2H-phase MoTe2 (P63/mmc) with 6.25% substitution of Br for Te (dopant density 1.6×10²¹ cm⁻³), bulk, supercell with neutral dopants, fixed undoped r2SCAN+rVV10 lattice, Wyckoff site symmetry m, spin-orbit coupling omitted; LAK on r2SCAN+rVV10 geometries (remark: not checked against measurements; another form is close in energy, and other methods may prefer it); net magnetic moment per dopant: 1 μB; local magnetic moment of Br: 0.02 μB; magnetization on the sites adjacent to Br: 1.43 μB
2H-MoSe2 (space group P63/mmc) with F replacing 2.08% of the Se atoms (6.7×10²⁰ cm⁻³), bulk, supercell with neutral dopants, fixed undoped r2SCAN+rVV10 lattice, Wyckoff site symmetry m, spin-orbit coupling omitted; TASK on r2SCAN+rVV10 geometries (remark: not checked against measurements; another form is close in energy, and other methods may prefer it); net magnetic moment per dopant: 1 μB; local magnetic moment of F: 0.04 μB; magnetization on the sites adjacent to F: 1.08 μB